Calculated properties

With DFT (r2SCAN), we obtain for francium gold copper selenide (FrAu$_2$CuSe$_2$) [C2/m] (ε = +2% along [010], all other strain components zero) (remark: without LO-TO splitting) a top zone-centre optical mode of 301 cm⁻¹.